According to r²SCAN+rVV10, Mg₂SeS [R3̄m] has a density of 3.51 g/cm³, an energy above competing phases of 13 meV/atom and a cohesive energy of 3.93 eV/atom.
At the r²SCAN+rVV10 level, Ta3S4 [P-3m1] shows a density of 9.41 g/cm³, an energy above competing phases of 63 meV/atom, a cohesive energy of 6.46 eV/atom and a states at Fermi level of 0.26 per eV per atom.
At the r²SCAN+rVV10 level, LiLa₃N [Pm3̄m] shows a density of 5.34 g/cm³, a cohesive energy of 4.39 eV/atom and a states at Fermi level of 1.091 per eV per atom.
At the r²SCAN+rVV10 level, Mg₂RhAgSb₂ [I4̄2d] shows a density of 6.60 g/cm³, an energy above competing phases of 40 meV/atom, a cohesive energy of 3.45 eV/atom and a states at Fermi level of 0.42 per eV per atom.
According to DFT (r2SCAN), Y₂Hf₂N₃ [R3̄m] has a density of 9.14 g/cm³, an energy above competing phases of 40 meV/atom, a cohesive energy of 6.72 eV/atom and a states at Fermi level of 0.32 per eV per atom.
At the DFT (r2SCAN) level, Y₃Ni [C2/m] shows a density of 5.02 g/cm³, an energy above competing phases of 18 meV/atom, a cohesive energy of 4.44 eV/atom and a states at Fermi level of 0.96 per eV per atom.
According to r²SCAN+rVV10, GaAl₆Sb₇ [R3] has a density of 4.42 g/cm³, an energy above competing phases of 1 meV/atom and a cohesive energy of 3.45 eV/atom.
At the DFT (r2SCAN) level, Mg₈Ag₂₁Be₃ [R3m] shows a density of 7.66 g/cm³, an energy above competing phases of 91 meV/atom, a cohesive energy of 2.70 eV/atom and a states at Fermi level of 0.26 per eV per atom.
According to r²SCAN+U+rVV10, Ni₂VRe₂AsO₁₄ [P3̄1c] has a density of 5.78 g/cm³ and an energy above competing phases of 51 meV/atom.
At the r²SCAN+rVV10 level, BeSc₂Te₄ [Pnma] shows a density of 5.13 g/cm³, an energy above competing phases of 38 meV/atom and a cohesive energy of 4.31 eV/atom.
According to DFT (r2SCAN), HfZnGa₅P₇ [C222] has a density of 4.58 g/cm³ and an energy above competing phases of 111 meV/atom.
At the DFT (r2SCAN) level, Os4GeSi7 [Cc] shows a density of 9.94 g/cm³, an energy above competing phases of 27 meV/atom and a cohesive energy of 6.12 eV/atom.
At the r²SCAN+rVV10 level, NbOI₃ [C2] shows a density of 5.19 g/cm³, an energy above competing phases of 1 meV/atom and a cohesive energy of 4.00 eV/atom.
At the r²SCAN+rVV10 level, Be₇AlAsTe₇ [Pmm2] shows a density of 4.89 g/cm³, an energy above competing phases of 13 meV/atom and a cohesive energy of 3.69 eV/atom.
According to DFT (r2SCAN), Ba₂LaReO₆ [C2/m] has a density of 7.27 g/cm³, an energy above competing phases of 29 meV/atom and a cohesive energy of 6.08 eV/atom.
At the rev-vdW-DF2 level, Bi₅Zr₅Se₁₆ [Cm] shows a density of 6.53 g/cm³ and a states at Fermi level of 0.29 per eV per atom.
At the DFT (r2SCAN) level, Ba2LuZrHO5 [Cm] shows a density of 6.70 g/cm³, an energy above competing phases of 14 meV/atom and a cohesive energy of 6.19 eV/atom.
According to r²SCAN+rVV10, KBa4Sb3 [Pnma] has a density of 4.76 g/cm³ and a cohesive energy of 3.44 eV/atom.
At the DFT (r2SCAN) level, LaAl₃Te₆ [I422] shows a density of 4.82 g/cm³, an energy above competing phases of 19 meV/atom and a cohesive energy of 3.71 eV/atom.
According to r²SCAN+rVV10, GdBi₃₁O₁₆Se₃₂ [P4mm] has a density of 8.20 g/cm³, an energy above competing phases of 34 meV/atom and a cohesive energy of 3.51 eV/atom.
According to DFT (r2SCAN), FeRu₂OsGeSi₃ [P2₁] has a density of 9.58 g/cm³, an energy above competing phases of 78 meV/atom, a cohesive energy of 5.78 eV/atom and a states at Fermi level of 0.07 per eV per atom.
According to DFT (r2SCAN), Li6MgSiAs4 [I-42m] has a density of 3.03 g/cm³, an energy above competing phases of 15 meV/atom and a cohesive energy of 3.00 eV/atom.
At the DFT-PBEsol level, BaCuGeN [P4/nmm] shows a density of 6.42 g/cm³ and a states at Fermi level of 0.43 per eV per atom.
At the DFT (r2SCAN) level, Ba₂Sc₂GeO₃ [P4/nmm] shows a density of 5.03 g/cm³, a cohesive energy of 5.57 eV/atom and a states at Fermi level of 0.151 per eV per atom.
According to DFT (r2SCAN), Ac₂HfSe₅ [Pnma] has a density of 8.01 g/cm³, an energy above competing phases of -6 meV/atom and a cohesive energy of 5.33 eV/atom.
At the DFT (r2SCAN) level, BaB2S [P4/mmm] shows a density of 4.12 g/cm³, an energy above competing phases of 37 meV/atom and a cohesive energy of 5.56 eV/atom.
At the DFT (r2SCAN) level, NiPd₃Ge₄ [P2₁/m] shows a density of 8.97 g/cm³, an energy above competing phases of 17 meV/atom, a cohesive energy of 4.42 eV/atom and a states at Fermi level of 0.28 per eV per atom.
In the lab, WC (P-6m2) shows a density of 15.63 g/cm³ (given as specific gravity) and a cohesive energy of 376 kcal/mol. According to DFT (r2SCAN), WC [Fm-3m] (no spin) has a density of 15.64 g/cm³, a cohesive energy of 7.48 eV/atom and a states at Fermi level of 0.498 per eV per atom.
At the r²SCAN+U level, Li₄NiFeSc₄O₁₀ [C2/c] shows a density of 4.05 g/cm³ and an energy above competing phases of 24 meV/atom.
When PtO2 (P-3m1) is measured, the density is 10.2 g/cm³. At the DFT (r2SCAN) level, alpha-PtO2 [P-3m1] shows a density of 10.47 g/cm³, an energy above competing phases of 55 meV/atom and a cohesive energy of 4.36 eV/atom.
At the DFT (r2SCAN) level, AuTh2Nb3O12 [C2/c] shows a density of 7.55 g/cm³ and a cohesive energy of 6.84 eV/atom.
At the r²SCAN+U level, Co₇AuAs₁₆O₄₈ [P1] shows a density of 5.84 g/cm³ and an energy above competing phases of 60 meV/atom.